Calculations on Ar trapped at a vacancy of N in TaN (P-6m2) with r2SCAN+rVV10 on rescaled r2SCAN geometries (remark: not checked against measurements; the small cell strains the interstitial, raising its energy; a lower, broken-up form of the interstitial isn't counted) yield a log10 of the vacancy concentration per host atom required to trap 50% of the Ar at 100 °C of -106.1, a log10 of the vacancy concentration per host atom required to trap 50% of the Ar at 400 °C of -58.6 and a log10 of the vacancy concentration per host atom required to trap 50% of the Ar at 800 °C of -36.6.